First-principles data

| Formula | Symmetry | Case | Method | Result |
|---|---|---|---|---|
| TaNbO5 | I4mm | at 8 GPa | PBEsol | cell length a 5.207 Å; lattice parameter c 9.223 Å; ρ 4.700 g/cm³; average nearest-neighbor distance ⟨d_NN⟩ 1.873 Å; minimum distance from O to its nearest neighbors 1.845 Å; longest O bond length in the first coordination shell 1.902 Å |
| ordered Ta0.5Nb0.5P | Imm2 | +1% (001) biaxial strain | r2SCAN | cell length a 3.360 Å; unit cell dimension b 3.364 Å; lattice parameter c 34.04 Å; ρ 8.697 g/cm³; average nearest-neighbor distance ⟨d_NN⟩ 2.538 Å; minimum distance from Nb to its nearest neighbors 2.541 Å |
| BaCuO2 (barium copper oxide) | Cmcm | - | r2SCAN | cell length a 3.958 Å; unit cell dimension b 16.50 Å; lattice parameter c 4.036 Å; ρ 5.867 g/cm³; average nearest-neighbor distance ⟨d_NN⟩ 2.071 Å; shortest interatomic distance involving Cu 1.872 Å |
| MgSn3O4 (magnesium tin oxide) | P4mm | - | rev-vdW-DF2 | cell length a 3.870 Å; lattice parameter c 9.575 Å; ρ 5.147 g/cm³; average nearest-neighbor distance ⟨d_NN⟩ 2.147 Å; minimum distance from O to its nearest neighbors 1.987 Å; longest O bond length in the first coordination shell 2.273 Å |